At the r2SCAN level, monoclinic SnGe<sub>3</sub>Se<sub>8</sub> (space group C2) shows a volume per atom of 29.3 A^3/atom.
At the PET-OMat-S (machine-learned potential) level, La6In2CN (space group Fm-3m) shows a volume per atom of 28.0 A^3/atom.